DFT results

Compound & Functional & Signed vertical distance of Sc above the clean slab's top atoms [Å] & Sc displacement from the ideal lattice site [Å] & Minimum Sc–Al interatomic distance [Å] & Distance d(Sc–Sc) to the nearest Sc [Å] & Bader charge on Sc [e] & Largest host-lattice atomic displacement u$_{max}$ [Å] \\
\hline
Sc substituting for one Al atom at a depth of 4.9 Å in Al/Sc-terminated Al$_3$Sc(111) & rev-vdW-DF2 & -4.85 & 0.07 & 2.91 & 2.97 & 1.04 & 0.19 \\